According to r2SCAN with HSE06 band edges, Al on the Zr site in Zr₂ON₂ (P1, #1) (Wyck. 1a, frac. coords. 0.79 0.32 0.04) has a ZPL energy for electron capture by the 0 charge state of 2.05 eV, a lattice reorganization energy λ (e⁻ capture, initial q = 0) of 0.50 eV, an average phonon energy ⟨ħω⟩ for electron trapping at a defect of charge 0 of 64 meV, a lower-bound estimate of the Huang–Rhys parameter S for electron trapping in charge state 0 of 7.8, a classical electron capture barrier ΔEb (initial charge 0) of 1.19 eV and an emission peak energy for radiative electron capture in charge state 0 of 1.55 eV.